P-4m2 AlGaAs2(100) [zincblende (110)] on I-42d CdSiAs2(110) | r²SCAN+rVV10 | interface separation work (W_sep) 1.70 J m-2 | shortest cross-interface distance d_min 2.40 Å | interface dipole barrier 0.03 eV
PtIn2/AlGaAs2(001) metal-semiconductor junction | r²SCAN with HSE06 band edges (remark: this method failed its lab check) | n-type Schottky barrier 0.97 eV | p-type Schottky barrier 0.77 eV
Y5Ge3/AlGaN2(0001) metal-semiconductor junction | r2SCAN | interfacial energy per unit area (γ_int) 0.96 J m-2
Y2BiO2(101)/BaSi2O5(100) | r²SCAN+rVV10 | shortest film–substrate distance 2.40 Å | potential step due to the interface dipole 1.62 eV
1L-PtTe2/1L-WTeS | HSE06 with r²SCAN's spin-orbit shift | computed band gap Eg of WTeS 1.649 eV | computed band gap Eg of PtTe2 0.646 eV
Te in place of Ge or Si at the interface of PtSi(110) on Si0.5Ge0.5(111), 1.25×10¹⁴ per cm² | r2SCAN (remark: a nearly equal site gives another shift; the Fermi level reaches a band edge; a lone dopant may differ; an idealized interface; this method failed its lab check) | electron Schottky barrier height 0.20 eV | valence-band Schottky barrier 0.39 eV
GaP(110) with a SrNb2O6(010) overlayer | r²SCAN+rVV10 with HSE06 band edges | VBO (SrNb2O6 − GaP) -3.04 eV | CBO (SrNb2O6 − GaP) -0.74 eV
Cu3Au(111) on SrO-ended SrTiO3(001) (cubic perovskite structure) | r²SCAN+rVV10 with HSE06 band edges | n-type Schottky barrier 1.37 eV
two-layer Sr3Fe2O5Br2 slab | r²SCAN+rVV10 (remark: this method failed a lab check: normal stiffness) | interfacial normal stiffness 35.9 GPa/nm
Zr2Ni on c-BN(001) | r²SCAN with HSE06 band edges (remark: this method failed its lab check) | n-type Schottky barrier 3.46 eV | p-type Schottky barrier 2.33 eV
amorphous SiO2/largely crystalline HfO2 with an oxide layer of 50% Ce and 50% Sc | r2SCAN (remark: a learned potential made the glass) | threshold voltage shift -0.417 V | added thickness 2.539 Å | excess energy per cation over the crystalline oxide 0.361 eV
ZnSnAs2(110) with an AlGaAs2(100) [zincblende (110)] overlayer | r²SCAN+rVV10 with HSE06 band edges (remark: not checked against measurements) | VBO (AlGaAs2 − ZnSnAs2) -0.42 eV | CBO (AlGaAs2 − ZnSnAs2) 0.68 eV